DFT results

SrNbBiS6 (P312) was studied in DFT (r2SCAN) (remark: doubtful: it includes the strain energy of another functional's geometry), where its formation energy equals -0.81 eV/atom.
Within DFT (PBE), fluorite-type strontium chloride is found to have a formation energy of -2.55 eV/atom. In the lab, it shows a formation enthalpy of -828.9 kJ/mol, or -2.864 eV/atom (cubic, 298 K).
Within DFT (PBE), AlCu (R-3m) is found to have a formation energy of -0.12 eV/atom. In experiments on AlCu (C2/m), the formation enthalpy is -9.5 kcal/mol (298 K).
Within DFT (r2SCAN), CeFeIrP2 (I-4m2) (remark: doubtful: it includes the strain energy of another functional's geometry) is found to have a formation energy of -0.91 eV/atom.
Sb6C5O5 (Cm) was studied in DFT-LDA, where its formation energy equals 0.33 eV/atom.
TaV2MoS6 (R3) was studied in DFT (PBEsol) (remark: doubtful: it includes the strain energy of another functional's geometry), where its formation energy equals -0.89 eV/atom.
IrV3O8 (C2/m) was studied in DFT (r2SCAN), where its formation energy equals -2.20 eV/atom.
Within DFT (r2SCAN), Hg4SnSeTe4 (R3m) (remark: doubtful: it includes the strain energy of another functional's geometry) is found to have a formation energy of -0.12 eV/atom.